{"formula": "Au3Sn", "sg": "Imm2, no. 44", "xc": "PET-MAD-S 1.6 (machine-learned potential)", "Debye temperature from elastic wave velocities [K]": 108.3}
{"formula": "Al2NbVO8", "sg": "F-43m, no. 216", "case": "SL with (m, n) = (1, 1)", "xc": "PET-MAD-S 1.6 (machine-learned potential)", "Debye temperature from elastic wave velocities [K]": 583.7}
{"formula": "HfTaSi", "sg": "Pnma, no. 62", "xc": "PET-OMat-S (machine-learned potential)", "Debye temperature from elastic wave velocities [K]": 342.6}
{"formula": "Mg2Cd2Hg2S4TeSe", "sg": "Cm", "case": "1 + 1 superlattice", "xc": "PET-OMat-S (machine-learned potential)", "Debye temperature from elastic wave velocities [K]": 192.2}
{"formula": "ordered PdAl0.5Ga0.5", "sg": "P4/mmm, no. 123", "case": "SL with (m, n) = (2, 2)", "xc": "r2SCAN", "Debye temperature from elastic wave velocities [K]": 292.2}
{"formula": "TaCoMo", "sg": "P-4m2", "case": "2 + 2 superlattice", "xc": "r2SCAN", "Debye temperature from elastic wave velocities [K]": 322.1}
{"formula": "Ta5Mn", "sg": "Cmmm, no. 65", "xc": "SevenNet-l3i5 (machine-learned potential)", "Debye temperature from elastic wave velocities [K]": 191.7}
{"formula": "Ca2Rh2SiGeN2", "sg": "P4mm, no. 99", "case": "SL with (m, n) = (1, 1)", "xc": "PET-OMat-S (machine-learned potential)", "Debye temperature from elastic wave velocities [K]": 408.6}
{"formula": "Mg2TiVIr2Zn2", "sg": "P-4m2, no. 115", "case": "SL with (m, n) = (1, 1)", "xc": "LDA", "Debye temperature from elastic wave velocities [K]": 320.4}
{"formula": "La2Ni4InPb", "sg": "Pmm2, no. 25", "case": "SL with (m, n) = (1, 1)", "xc": "PET-OMat-S (machine-learned potential)", "Debye temperature from elastic wave velocities [K]": 210.7}
{"formula": "Nb2Co3Ru", "sg": "R-3m, no. 166", "xc": "PBEsol", "Debye temperature from elastic wave velocities [K]": 487.9}
{"formula": "YBiO3", "sg": "P3m1, no. 156", "case": "SL with (m, n) = (1, 1)", "xc": "r2SCAN", "Debye temperature from elastic wave velocities [K]": 317.2}
{"formula": "Ca2Pb2AsP", "sg": "P4mm, no. 99", "xc": "PBEsol", "Debye temperature from elastic wave velocities [K]": 210.7}
{"formula": "In2Ga2P2AsSb", "sg": "P-4, no. 81", "case": "SL with (m, n) = (2, 2)", "xc": "SevenNet-0 (machine-learned potential)", "Debye temperature from elastic wave velocities [K]": 223.5}
{"formula": "ordered Pd2Te0.5S0.5", "sg": "P-6m2, no. 187", "case": "SL with (m, n) = (1, 1)", "xc": "r2SCAN", "Debye temperature from elastic wave velocities [K]": 189.5}
{"formula": "Ca6Mg2CN", "sg": "P4/mmm", "case": "1 + 1 superlattice", "xc": "HSE06", "Debye temperature from elastic wave velocities [K]": 389.1}
{"formula": "ScCoC2", "sg": "Amm2, no. 38", "xc": "r2SCAN", "Debye temperature from elastic wave velocities [K]": 685.7}
{"formula": "PtAuAl", "sg": "Cmme", "case": "2 + 2 superlattice", "xc": "HSE06", "Debye temperature from elastic wave velocities [K]": 192.9}
{"formula": "TaCoNiAl", "sg": "F-43m, no. 216", "case": "SL with (m, n) = (1, 1)", "xc": "PET-OMat-S (machine-learned potential)", "Debye temperature from elastic wave velocities [K]": 276.0}
{"formula": "LiMgIr4Sn4", "sg": "Pmm2", "case": "1 + 1 superlattice", "xc": "MACE-MPA-0 (machine-learned potential)", "Debye temperature from elastic wave velocities [K]": 244.2}
{"formula": "LaCoInGaBi", "sg": "Pmm2", "case": "2 + 2 superlattice", "xc": "PBEsol", "Debye temperature from elastic wave velocities [K]": 214.6}
{"formula": "Mn5Fe", "sg": "Cmmm, no. 65", "xc": "MEAM (force field)", "Debye temperature from elastic wave velocities [K]": 343.6}
{"formula": "La2NiCuAs2", "sg": "P-6m2, no. 187", "xc": "PBEsol", "Debye temperature from elastic wave velocities [K]": 313.0}
{"formula": "CaPb2Se3", "sg": "Immm, no. 71", "xc": "SevenNet-0 (machine-learned potential)", "Debye temperature from elastic wave velocities [K]": 196.7}